DFT results

| Crystal | Space group | System | Theory | Remark | Result | observed |
|---|---|---|---|---|---|---|
| Au2Na2Si | #15 | - | DFT-r2SCAN | - | Au quadrupolar coupling constant CQ (absolute value) 463 MHz; maximum gold nuclear quadrupole resonance (NQR) frequency 235 MHz | - |
| BaNaP3O9 | #19 | 600 K | DFT-r2SCAN | - | upper cut-off frequency enclosing 90% of the integrated spectral thermal conductivity κ(ω) for 100 nm grains 956 cm^-1 | - |
| Cu6AuAl | P-6m2 | 197Au Mössbauer spectrum | DFT-r2SCAN | - | electric quadrupole splitting at the gold nucleus 0.20 mm/s; electric field gradient Vzz at Au 1.90 ×10²¹ V/m²; (Vxx − Vyy)/Vzz at the Au site 0.00 | - |
| ScYO2Se | #11 | - | DFT-r2SCAN | - | hole effective mass including the polaron correction 1.8 m₀ | - |
| Cu2Ti | #63 | Ti 2p photoelectron line, reference: titanium, in space group 194 | DFT-r2SCAN | - | core-level ΔEb 0.21 eV; core-hole screening contribution to the binding energy shift -0.12 eV | - |
| alpha-GeTe | #160 | - | DFT-PBEsol | - | bulk modulus 43 GPa | bulk modulus = 49.9 GPa |
| Cr2VSi6 | #21 | - | r2SCAN + SOC | - | Cr orbital magnetic moment (spin quantization axis along b) 0.008 μB | - |
| Be3Pt4Nb | #123 | - | DFT-r2SCAN | - | electric field gradient Vzz at Nb -1.12 ×10²¹ V/m²; Nb quadrupolar coupling constant CQ (absolute value) 8.69 MHz; maximum niobium nuclear quadrupole resonance (NQR) frequency 1.45 MHz | - |
| cubic Laves phase NdPt2 (111) on a trigonal La2O2S (0001) substrate | - | - | r2SCAN+rVV10 | - | interface dipole Δ 1.70 eV | - |
| BiDyK2Se4 | #10 | - | r2SCAN+rVV10 | 4f levels left out | computed E_gap with SO coupling 1.69 eV; computed SOC-corrected minimum direct gap 1.72 eV | - |
| trigonal SiO2 (10-10)/orthorhombic FeP2 (010) | - | - | r2SCAN+rVV10 with HSE06 band edges | - | band offset VBM(film) − VBM(substrate) -2.70 eV; band offset CBM(film) − CBM(substrate) 3.63 eV | - |
| CuYCaS3 | #63 | hole-type charge carriers | HSE06 + SOC | - | thermopower S with 1e+18 carriers/cm³ at 900 K 713 uV/K; thermopower S with 1e+19 carriers/cm³ at 900 K 516 uV/K; thermopower S with 1e+20 carriers/cm³ at 900 K 322 uV/K; thermopower S with 1e+21 carriers/cm³ at 900 K 152 uV/K | - |
| CeLi2P2 | #164 | conduction-band electrons | HSE06 + SOC | The electrons are so heavy that they may hop rather than move in bands, which the calculation assumes | thermopower S with 1e+18 carriers/cm³ at room temperature -748 uV/K; thermopower S with 1e+19 carriers/cm³ at room temperature -550 uV/K; thermopower S with 1e+20 carriers/cm³ at room temperature -354 uV/K; thermopower S with 1e+21 carriers/cm³ at room temperature -175 uV/K | - |
| BeZn3O4 | #31 | Zn self-interstitial, Δμ at the growth limit of lowest defect ΔHf | r2SCAN with HSE06 band edges | further charges may be stable | energy of formation for net charge +2 with the electron chemical potential at the VBM -2.04 eV; energy of formation for net charge +1 with the electron chemical potential at the VBM 1.23 eV | - |
| IrPdPbO6 | #163 | - | r2SCAN + SOC | - | orbital moment of Ir for c-axis magnetisation -0.011 μB; orbital moment of O for c-axis magnetisation 0.014 μB; m_orb(Ir) for M ∥ [1 −1 0] 0.044 μB; m_orb(O) for M ∥ [1 −1 0] 0.011 μB | - |
| zinc-blende GaAs | F-43m | Cl on As's site | DFT-HSE06 | - | (+2/0) transition level above the valence band 1.13 eV; (+2/0) transition level below the conduction band 0.22 eV | - |
| Pd5V3 | #65 | - | r2SCAN + SOC | - | MCA constant 0.34 MJ/m³; magnetocrystalline anisotropy energy 0.082 meV per magnetic atom | - |
| Ra2EuBiO6 | C2/m | - | DFT-r2SCAN | - | highest spin moment in any atom-centred sphere 5.91 μB | - |
| Sc2AuZn | P4/mmm | - | DFT-r2SCAN | - | Au quadrupolar coupling constant CQ (absolute value) 157 MHz; maximum gold nuclear quadrupole resonance (NQR) frequency 78.5 MHz | - |
| GaAuSr2N | #11 | - | DFT-r2SCAN | - | electric field gradient Vzz at Au 30.8 ×10²¹ V/m²; (Vxx − Vyy)/Vzz at the Au site 0.34; Au quadrupolar coupling constant CQ (absolute value) 407 MHz; maximum gold nuclear quadrupole resonance (NQR) frequency 208 MHz | - |
| Os4UB4 | #142 | - | DFT-r2SCAN | - | electric field gradient Vzz at Os 11.3 ×10²¹ V/m²; (Vxx − Vyy)/Vzz at the Os site 0.49; Os quadrupolar coupling constant CQ (absolute value) 236 MHz; maximum osmium nuclear quadrupole resonance (NQR) frequency 123 MHz; (Vxx − Vyy)/Vzz at the B site 0.37 | - |
| Au2Pd5V | #55 | 197Au nuclear gamma resonance (NGR) spectrum | DFT-r2SCAN | - | electric quadrupole splitting at the gold nucleus -0.71 mm/s; electric field gradient Vzz at Au -6.70 ×10²¹ V/m²; (Vxx − Vyy)/Vzz at the Au site 0.09 | - |
| Hf3ZrO8 | P-1 | Al on Zr's site | r2SCAN with HSE06 band edges | - | lattice reorganization energy λ (e⁻ capture, initial q = 0) 1.29 eV | - |
| SnCuLa3S7 | #173 | - | r2SCAN + SOC | - | thermoelectric power of the undoped crystal at 900 K -693 uV/K | - |